formula  symmetry  system  functional  EA [eV]
tetragonal Ag3CuIn4Te8 (silver copper indium telluride)  No. 81  (110)-oriented surface, Te termination above Ag2In2Te2, from the bulk band edges  DFT-HSE06  4.40